DFT (r2SCAN) gives In2Al3AsBi4 in R3m, #160 (remark: without LO-TO splitting) a top optical phonon of 298 cm-1. DFT (r2SCAN) predicts that InIrZrMg in F-43m, #216 (remark: without LO-TO splitting) has a top optical phonon of 293 cm-1. PET-OMat-S (machine-learned potential) predicts that Al3ZnSc3Si2 in P-62m, #189 (remark: without LO-TO splitting) has a top optical phonon of 338 cm-1. DFT (r2SCAN) predicts that SrAs2O6 in C2/m, #12 (remark: without LO-TO splitting) has a top optical phonon of 853 cm-1. DFT (r2SCAN) gives CaTiO3 in R3c (remark: without LO-TO splitting) a top optical phonon of 831 cm-1. DFT (PBEsol) gives Hg7S5Te2 in R3m, #160 (remark: without LO-TO splitting) a top optical phonon of 274 cm-1. DFT (r2SCAN) gives pyrochlore Ta2Cd2O7 (remark: without LO-TO splitting) a top optical phonon of 922 cm-1. HISS predicts that NiAs-type TiS (remark: without LO-TO splitting) has a top optical phonon of 356 cm-1. DFT (r2SCAN) gives ZrHfLa2N2O4 in C2, #5 (remark: without LO-TO splitting) a top optical phonon of 827 cm-1. HSEsol+SOC predicts that In2Se in P-3m1, #164 (lattice parameters set to In2Te values) (remark: without LO-TO splitting) has a top optical phonon of 103 cm-1. AM05 gives Pb2BaO3 in Immm, #71 (remark: without LO-TO splitting) a top optical phonon of 313 cm-1. DFT (r2SCAN) gives Al3P2As in Imm2 (+0.8% biaxial strain in the (001) plane) (remark: without LO-TO splitting) a top optical phonon of 433 cm-1.